First-principles data

| formula | system | method | remark | result |
|---|---|---|---|---|
| methylated amorphous SiO2 (a model of SiOCH), with 2.8 Si-CH3 and 1.4 OH per nm² | bis(1-dimethylamino-2-propoxo)copper adsorbed on a full inhibitor layer of (dimethylamino)trimethylsilane (bound by SiMe3(NMe2) + H* → SiC3H9* + C2H7N; 0.7 per nm²), 1.45 nm² cell, gas at 10 Pa | transition-state theory on rev-vdW-DF2//r2SCAN+rVV10 | not checked against measurements; one patch of a glass that a learned potential made; the slab may have a lower form; with estimated vibrations | log10 θeq of the intact molecule at 250 °C, neglecting reactions -8.4 |
| non-crystalline HfO2 with an areal fluorine density of 6.7 atoms nm⁻² | HfCl4 adsorbed on a full inhibitor layer of aniline (bound by aniline → aniline*; 3.3 per nm²), less one molecule per cell,, A = 1.19 nm², P = 10 Pa | transition-state theory on ωB97M-V//r2SCAN+rVV10 | not checked against measurements; it binds more strongly between the inhibitors; one patch of a glass that a learned potential made; the slab has a lower form; with estimated vibrations | log10 θeq of the intact molecule at 250 °C, neglecting reactions -0.2 |
| clean (110) facet of W | WOCl4 adsorbed on a full inhibitor layer of (dimethylamino)trimethylsilane (bound by SiMe3(NMe2) → SiC5H14N* + ½ H2; 2.0 per nm²), less one molecule per cell,, A = 1.48 nm², P = 10 Pa | transition-state theory on r2SCAN+rVV10 | not checked against measurements; with estimated vibrations | log10 θeq of the intact molecule at 400 °C, neglecting reactions 0.0 |
| bare TiN(100) | Mo(CO)6 adsorbed on a full inhibitor layer of HCOOH (bound by HCOOH → CHO2* + ½ H2; 5.6 per nm²), less one molecule per cell,, 1.78 nm² cell, gas at 10 Pa | transition-state theory on rev-vdW-DF2//r2SCAN+rVV10 | not checked against measurements; its electronic state is in doubt; with estimated vibrations | log10 θeq of the intact molecule at 250 °C, neglecting reactions -7.8 |